Crystal, Case, Method, Remark, Si(attacked)–O(leaving) distance [angstrom], Separation between the Si under attack and the incoming molecule's N [angstrom], Distance between the attacking molecule's nitrogen and the transferring hydrogen [angstrom], Interatomic distance between the departing O and the migrating H [angstrom]
amorphous SiOₓ with x = 1.5 (modelled as Si44O66), "reaction Si-O + NH3 → Si-NH2 + H-O of one molecule with one Si-O bond, at one 1.63 Å bond picked for a low transition state, with the attacked Si bonded to 3 O and 1 Si, and the leaving O to 2 Si at an angle of 157° to the bond, in the product", r2SCAN+rVV10, the glass is a bond-switching model, 2.88, 1.73, 1.51, 1.03